First-principles data

a single Ni adatom at a B step (with a triangular microfacet) of Rh(111) / transition-state theory on RPBE with PBEsol's prefactor (remark: the same calculation in r2SCAN+rVV10 missed its lab check on barriers) / ledge-diffusion hop rate per path along the step bottom at 25 °C: 34000 s⁻¹ / ledge-diffusion hop rate per path along the step bottom at 100 °C: 1.2e+06 s⁻¹ / ledge-diffusion hop rate per path along the step bottom at 250 °C: 7.5e+07 s⁻¹ / ledge-diffusion hop rate per path along the step bottom at 400 °C: 7.3e+08 s⁻¹
a single Fe adatom at a B step (with a triangular microfacet) of Hf(0001) / transition-state theory on RPBE with PBEsol's prefactor (remark: the same calculation in r2SCAN+rVV10 missed its lab check on barriers; the adatom is metastable, as it's lower once it enters or rearranges the surface; functionals disagree on its spin) / ledge-diffusion hop rate per path along the step bottom at 25 °C: 6.5e+10 s⁻¹ / ledge-diffusion hop rate per path along the step bottom at 100 °C: 1.4e+11 s⁻¹
isolated Rh adatom at the B-type step (triangular microfacet) on Ir(111) / transition-state theory on r2SCAN+rVV10 (remark: this method missed its lab check on barriers; the program warned about an electronic state) / ledge-diffusion hop rate per path along the step bottom at 25 °C: 0.44 s⁻¹ / ledge-diffusion hop rate per path along the step bottom at 100 °C: 140 s⁻¹ / ledge-diffusion hop rate per path along the step bottom at 250 °C: 98000 s⁻¹ / ledge-diffusion hop rate per path along the step bottom at 400 °C: 3.7e+06 s⁻¹